Calculated properties

With r2SCAN+rVV10, we obtain for the reaction MoCl5 → MoCl4* + Cl* at a full inhibitor layer of imidazole (bound by imidazole → C3H3N2* + ½ H2; 5.9 per nm²) on clean (110) facet of Mo (1.54 nm² cell) (remark: not checked against measurements) a transition-state energy (relative to the separated reactants) of -2.25 eV and a reaction energy (from the separated reactants to the adsorbed products) of -3.76 eV.

Calculations on R3m-phase InGaZnO4 doped on the In site at Nb/(Nb + In) = 25 at.% (3.1×10²¹ Nb atoms/cm³) (crystal with Ga and Zn in separate layers, periodic array of neutral dopants, at the undoped r2SCAN lattice, site symmetry 3m, no spin-orbit coupling) with r2SCAN meta-GGA (remark: the same calculation in HSE06 missed its lab check; another form is close in energy, and other methods may prefer it; dopant states pin the Fermi level, so the carrier count is an estimate) yield a rise of the absorption edge (undoped host with as many electrons in rigid bands) of 1.309 eV, an optical effective mass (undoped host with as many electrons in rigid bands) of 0.453 m_e and a unscreened plasma energy (undoped host with as many electrons in rigid bands) of 1.98 eV.

Calculations on N_ad on the (0001) face of Ru (1.7 N atoms/nm², most stable site) with rev-vdW-DF2 (remark: this method missed its lab check on pure metals) yield an adsorption energy (N taken from gaseous NH3 minus 3/2 H2, negative if exothermic) of -0.38 eV.

Calculations on gaseous NiF(OH)⁺ (quartet, cation of: fluoro(hydroxo)nickel) with r2SCAN-D4//ωB97X-D3(BJ) (remark: the doublet is spin-contaminated, so the true gap may differ much) yield an electronic energy of the doublet relative to the quartet of 0.55 eV.

Calculations on a defect pair of a gallium monovacancy and a tin-on-gallium substitution in monoclinic InGaZnO4 (IGZO) (space group P2/m, #10) (Ga and Zn ordered in rows, charge -1, spin 1/2, about C1 symmetry, nucleus: O with 1 Ga at 1.88 Å and 1 Zn at 1.99 Å, with the most spin) with r2SCAN on HSE06 geometries (remark: this charge is never the stable one) yield a quadrupole coupling eQVzz/h of ¹⁷O of -10.5 MHz and a net spin on the atom (in its Voronoi cell) of 0.669 electrons.

Calculations on gaseous 1-C4F8 (name: octafluoro-1-butene) with r2SCAN-D4//ωB97X-D3(BJ) (remark: not checked against measurements) yield an anion vertical detachment energy of 2.09 eV.

Calculations on a phosphorus-on-oxygen substitution in corundum (aluminum oxide) with DD-RSH-CAM yield a distance from the P atom to its nearest neighbour, O (charge +7) of 1.50 Å, a displacement of the P atom from the lattice site (charge +7) of 2.18 Å, a distance from the P atom to its nearest neighbour, O (charge +5) of 1.51 Å, a displacement of the P atom from the lattice site (charge +5) of 1.33 Å, a distance from the P atom to its nearest neighbour, O (charge +4) of 1.58 Å and a displacement of the P atom from the lattice site (charge +4) of 1.31 Å.

With r2SCAN meta-GGA, we obtain for polar orthorhombic (Pca21) ZrO2 with Yb on 6.25% of the cation sites and compensating vacancies on 1.56% of the O sites (stress-free, one quasi-random Zr30Yb2O63 cell) a mean static permittivity (at fixed strain) of 25.8, a static permittivity along the long axis a (at fixed strain) of 21.5, a static permittivity along b (at fixed strain) of 27.2 and a static permittivity along the polar axis c (at fixed strain) of 28.5.

With HSE06 hybrid DFT, we obtain for a sulfur-on-carbon substitution in beta-silicon carbide a distance from the S atom to its nearest neighbour, Si (charge +1) of 2.19 Å and a displacement of the S atom from the lattice site (charge +1) of 0.01 Å.

Calculations on a pair of neutral Zr atoms in vacuum (lowest electronic state found, spin-unrestricted) with scalar-relativistic r2SCAN yield an expectation value of S² (0.8 Å apart) of 0.00, an expectation value of S² (0.9 Å apart) of 0.00, an expectation value of S² (1 Å apart) of 2.01, an expectation value of S² (1.1 Å apart) of 2.00, an expectation value of S² (1.2 Å apart) of 2.00 and an expectation value of S² (1.3 Å apart) of 1.01.

Calculations on Hf in place of one Co atom 0.2 Å below the Al/Co-terminated CoAl(110) surface with RPBE on rescaled rev-vdW-DF2 geometries (remark: the same calculation in rev-vdW-DF2 missed its lab check on pure metals) yield a substitution energy (Hf taken from solid Hf, Co returned to ferromagnetic solid Co) of 0.74 eV and a segregation energy (from the like site 4.1 Å deep, negative if this site is favored) of -1.70 eV.

Calculations on tetragonal Al3Ta (tantalum trialuminide) (space group I4/mmm, #139) (0.2 at.% excess Al, D022 structure) with PBEsol + transition-state theory with r2SCAN vibrations (remark: the same calculation in r2SCAN missed its lab check on diffusion in compounds; a lower path may exist) yield a Arrhenius activation energy at 300 °C of the net-transport (not tracer) diffusivity of whole formula units (in the basal plane) of 4.19 eV, a log10 of the net-transport (not tracer) diffusivity of whole formula units in cm²/s at 100 °C (in the basal plane) of -57.5, a log10 of the net-transport (not tracer) diffusivity of whole formula units in cm²/s at 300 °C (in the basal plane) of -37.8 and a log10 of the net-transport (not tracer) diffusivity of whole formula units in cm²/s at 400 °C (in the basal plane) of -32.3.

With ωB97M-V//ωB97X-D3(BJ), we obtain for the gas-phase ion-pair formation e⁻ + TiCpMe2 → TiCpMe⁺ + CH3⁻ + e⁻ (remark: not checked against measurements) a thermochemical threshold energy at 0 K of 8.64 eV.

With PBEsol on HSE06 geometries, we obtain for iron at an interstitial site in zinc-blende SiGe (an ordered alloy, charge +1, spin 3/2, about C3v symmetry, nucleus: Si with 4 Ge at 2.40 Å, 4.62 Å from the atom with the most spin, mean of 3 alike) a net spin on the atom (in its Voronoi cell) of 0.006 electrons.

Calculations on wz-AlN:Mg,Zr with 8.33% Mg and 8.33% Zr as percentages of all cation sites (stress-free, one quasi-random Al40Mg4Zr4N48 cell) with HSE06 hybrid DFT (remark: the same calculation in r2SCAN+rVV10 missed its lab check) yield an optical permittivity perpendicular to c of 4.44 and an optical permittivity along c of 4.66.

Calculations on a surface N atom (bonded to 5 Ti, and to Hf of the adsorbate; 0.2 Å above the adsorbate-free surface's top heavy atom) beside intact adsorbed HfBr4 on clean (100)-oriented TiN surface (coverage 0.86 per nm²) with RPBE ΔSCF on r2SCAN+rVV10 geometries (remark: its lab check passed, but had no case like this) yield a core-level N 1s binding energy (from the Fermi level, calibrated to one measured line) of 397.67 eV and a core-level N 1s binding-energy shift (relative to the substrate's own line) of 0.45 eV.